DFT results

Formula; Symmetry; Case; Method; Remark; Result
γ-indium(II) selenide; R3m; point defect Si_Se, Wyckoff 3a site, 3-fold coordinated by In, mean neighbour distance 2.65 Å; DD-RSH-CAM; "a further charge may be stable; a charge may not be stable"; lowest stable charge -2 e
stack of amorphous ZrO2 between TiN(001) electrodes with 5.2 extra O atoms/nm²; -; interface ID: 1; LAK; "one small model of the interface; the same calculation in HSE06 failed its lab check"; electron barrier from the Fermi level to the oxide's CBM 1.77 eV
NiAl(110) with 9.7 F per square nanometre adsorbed on its terrace; -; etch step *NiF + *F → NiF2(g) (the Ni is an adatom, and takes F from the terrace), 0.92 nm² supercell; rev-vdW-DF2//r2SCAN+rVV10; "not checked against measurements; its electronic state is in doubt; other bonds change too"; reaction energy (to the adsorbed products, before desorption) -0.57 eV
SiH3⁻ + Te(SiH3) fragmentation channel in DEA to gaseous Te(SiH3)2; -; -; ωB97M-V//ωB97X-D3(BJ); not checked against measurements; thermochemical threshold energy at 0 K 1.23 eV
wolfram; Pm-3n; O bound to a monovacancy, lowest-energy W site; r²SCAN; not checked against measurements; "log10 of the vacancies per host atom needed to trap half of the O (100 °C) -24.1; log10 of the vacancies per host atom needed to trap half of the O (400 °C) -13.6; log10 of the vacancies per host atom needed to trap half of the O (800 °C) -8.7"
non-crystalline La2O3 layer over a non-crystalline HfO2 underlayer; -; "Hf atom (bonded to 8 O at 2.11 to 2.49 Å; 4.4 Å into the amorphous HfO2 from the interface) in a stack"; r2SCAN ΔSCF on HSE06 geometries; "atoms' shifts narrowly missed their lab check; one small model of the interface; the frozen core made Hf's shifts 21% too large in test molecules"; core-level Hf 4f binding-energy shift (relative to the mean line inside the amorphous HfO2) 0.28 eV
one Fe atom on free-standing graphene with a 555-777 divacancy; -; -; RPBE on r2SCAN+rVV10 geometries; the same calculation in r2SCAN+rVV10 missed its lab check; "binding energy (at its deepest site, against the free atom, positive if bound) 1.38 eV; energy relative to the free atom (at the transition state for passing through) 0.81 eV; energy relative to an adatom on the pristine sheet (at its deepest site) -1.40 eV; energy relative to an adatom on the pristine sheet (at the transition state for passing through) 0.78 eV"
MgCp2 adsorbed on bare β-Ga2O3(010); -; not dissociated, surface concentration 0.73E14 cm-2; r2SCAN+rVV10; "not checked against measurements; partly dissociated, with a bond stretched by over 18%; the surface is metastable, as it has a lower form"; adsorption energy (negative if bound) -3.30 eV
hydroxylated α-Al2O3(0001) surface with 15.3 bridging OH groups per nm²; -; "band of the symmetric Si-Cl stretch of Cl bonded to Si (mixed with the motion of the slab's own bonds; skeletal bend at Si bonded to three Cl and O; one mode per cell) at the reacting site after the step O-H* + SiCl4 → O-SiCl3* + HCl, 1.4 nm² surface cell"; r2SCAN+rVV10; "not checked against measurements; the product may have lower forms; less sure, as it couples to atoms that were held"; infrared intensity (per cell, field normal to the surface) 31 km/mol
initial complex formed between Rh(CH2CHCH2)(CO) and CH3CH2I in the gas phase before the oxidative-addition step that yields Rh(CH2CHCH2)(C2H5)I(CO); -; spin singlet; ωB97M-V//ωB97X-D3(BJ); not checked against measurements; enthalpy at 298 K relative to the separated reactants -100.6 kJ/mol
In-Ga-O in the amorphous phase (In:Ga at. ratio 2:1); -; O atom (of those within 4 Å) whose 1s level changes most at an O vacancy holding one H (charge +1); LAK on r2SCAN geometries; "such values missed their lab check; a learned potential made the glass; some sites include a lasting rearrangement of the glass"; "size of the quadrupole coupling C_Q of ¹⁷O (mean over 5 sites) 3.79 MHz; size of the quadrupole coupling C_Q of ¹⁷O (lowest of 5 sites) 2.69 MHz; size of the quadrupole coupling C_Q of ¹⁷O (highest of 5 sites) 4.81 MHz; scatter (1σ) of the size of the quadrupole coupling C_Q of ¹⁷O (over 5 sites) 1.02 MHz"
bare Cu(111); -; "tricarbonyl(trimethylenemethane)ruthenium adsorbed on a full inhibitor layer of ethanol (bound by EtOH → C2H5O* + ½ H2; 4.7 per nm²), less one molecule per cell,, 1.48 nm² cell"; transition-state theory on r2SCAN+rVV10; "not checked against measurements; the inhibitors move aside, over an unknown barrier; with estimated vibrations"; "Arrhenius activation energy of molecular desorption (250 °C) 0.49 eV; log10 of the prefactor of molecular desorption in s⁻¹ (250 °C) 17.6; log10 of the rate constant of molecular desorption in s⁻¹ (150 °C) 11.7; log10 of the rate constant of molecular desorption in s⁻¹ (250 °C) 12.8"